Q: What does PBEsol give for GaAlO₃ [R3̄]?
A: The mean electronic relative permittivity is 3.771, the long-wavelength refractive index (mean over directions) is 1.942 and the birefringence (extraordinary less ordinary index) is -0.013.

Task: estimate the r2SCAN result for Cs₂PtCl₃F₃ [Fmm2].
Answer: mean electronic relative permittivity 2.638 and long-wavelength refractive index (mean over directions) 1.624

Task: estimate the r2SCAN result for CsTlSnF₆ [P3m1].
Answer: mean electronic relative permittivity 2.229, long-wavelength refractive index (mean over directions) 1.493 and birefringence (extraordinary less ordinary index) -0.061

Q: What does PBEsol give for Ba₂ZrSnO₆ [P4/mmm]?
A: The mean electronic relative permittivity is 4.701, the long-wavelength refractive index (mean over directions) is 2.168 and the birefringence (extraordinary less ordinary index) is -0.006.

Q: What does PBEsol give for Cs2BiSbO4 [C2]?
A: The mean electronic relative permittivity is 3.667.

Q: What does PBEsol give for ordered ZnTe₀.₇₅Se₀.₂₅ [P4̄3m] (remark: doubtful)?
A: The mean electronic relative permittivity is 8.844 and the long-wavelength refractive index (mean over directions) is 2.974.

Task: estimate the PBEsol result for Sr₂GaTaO₆ [I4/m].
Answer: mean electronic relative permittivity 4.561, long-wavelength refractive index (mean over directions) 2.136 and birefringence (extraordinary less ordinary index) 0.015

Q: What does PBEsol give for ScInN2 [I41/amd]?
A: The mean electronic relative permittivity is 9.543.

Q: What does PBE give for Mg₅Zn₂O₇ [C2/m]?
A: The mean electronic relative permittivity is 3.668 and the long-wavelength refractive index (mean over directions) is 1.915.

Q: What does PBE give for 3C-AlN?
A: The mean electronic relative permittivity is 4.618, the long-wavelength refractive index (mean over directions) is 2.149 and the birefringence (extraordinary less ordinary index) is 0.000.
Experiment gives AlN (F-43m) an electronic permittivity of 4.2 (zinc blende). Experiment gives AlN (P63mc) a refractive index of 2.15 (infrared).

Task: estimate the PBEsol result for Y₃BiO₄Se₂ [Amm2].
Answer: mean electronic relative permittivity 7.424 and long-wavelength refractive index (mean over directions) 2.725

Task: estimate the PBEsol result for CsKGeF6 [P3m1].
Answer: mean electronic relative permittivity 2.099, long-wavelength refractive index (mean over directions) 1.449 and birefringence (extraordinary less ordinary index) -0.020

Q: What does PBEsol give for InGa₃B₂P₆ [C2] (remark: doubtful)?
A: The mean electronic relative permittivity is 11.57 and the long-wavelength refractive index (mean over directions) is 3.402.

Task: estimate the PBEsol result for Y₂TaNbO₈ [P2].
Answer: mean electronic relative permittivity 4.857 and long-wavelength refractive index (mean over directions) 2.204

Q: What does PBEsol give for NaYS₂ [R3̄m]?
A: The mean electronic relative permittivity is 5.378, the long-wavelength refractive index (mean over directions) is 2.319 and the birefringence (extraordinary less ordinary index) is -0.309.

Task: estimate the PBEsol result for MgCdZnO₃ [P3m1] (remark: doubtful).
Answer: mean electronic relative permittivity 5.077